DFT results

formula & symmetry & case & method & remark & result \\
\hline
hexagonal S2 Sb1 Se2 Ta1 & P-6m2, no. 187 & under uniaxial strain of -0.5% in the [11-20] direction & PBE+D3(BJ) & - & volume 21.7 Å³/atom \\
orthorhombic Ba1 O6 Sr1 Zr2 & Amm2, no. 38 & +2.25% [100]/[010] shear strain & rigid-ion Morse (force field) & doubtful & E(ε) − E(0) 1.744 meV atom⁻¹; shear stress 1.703 GPa \\
rhombohedral Mg1 O2 Zn1 & R3m, no. 160 & - & r2SCAN+D3(BJ)-ATM & without LO-TO splitting & maximum zone-center phonon frequency (no LO-TO splitting) 561 cm⁻¹ \\
PbSnO2Se & I4mm & - & SevenNet-0 (machine-learned potential) & - & E_f -0.92 eV per atom \\
S1 Sn1 & - & 2D form & GGA-PBEsol & doubtful & average electron effective mass 0.15 m0 \\
orthorhombic Ge1 Sn1 & Imm2, no. 44 & biaxially strained by -0.5% in the (001) plane & GGA-PBE & - & longest Sn bond length in the first coordination shell 2.861 Å; ε⊥ (normal to the (001) plane) 0.428 % \\
orthorhombic Ge1 Si7 Ta2 V2 & Imm2, no. 44 & - & DFT-LDA & - & mean density of states in a window of roughly ±0.4 eV centred on EF 0.368 states/eV per atom \\
orthorhombic Hf1 S4 Sn1 & Imma, no. 74 & - & r²SCAN & - & frequency of the lowest Γ-point optical mode (negative values denote imaginary frequencies) 36.35 cm⁻¹ \\
monoclinic Ge1 N4 Si2 & P21/m, no. 11 & biaxially strained by -0.5% in the (010) plane & GGA-PBEsol & - & volume 11.0 Å³/atom \\
WSnS2Te2 & Imm2 & - & GGA-PBEsol & - & volume 27.6 Å³/atom \\
monoclinic Al1 Ga1 S3 & C2/m, no. 12 & - & HSE06@PBE & - & calculated minimum vertical band gap 1.842 eV \\
trigonal Mo1 S2 Se2 Ti1 & P3m1, no. 156 & under uniaxial strain of +1.5% in the [11-20] direction & DFT-LDA & - & volume 18.8 Å³/atom \\